DFT results

a-TiO2, reaction Ti-O + H2 → Ti-H + H-O of one molecule with one Ti-O bond, molecular precursor state at one 146° Ti–O–Ti bridge selected for a low transition state, bond to be broken 1.83 Å, 6 O on the attacked Ti, 2 Ti on the leaving O by r2SCAN+rVV10 (remark: a learned potential made the glass) => distance from the attacked Ti to the leaving O 1.83 Å, distance from the attacked Ti to the molecule's attacking H 3.74 Å, distance from the molecule's attacking H to the transferred H 0.74 Å, distance from the leaving O to the transferred H 2.08 Å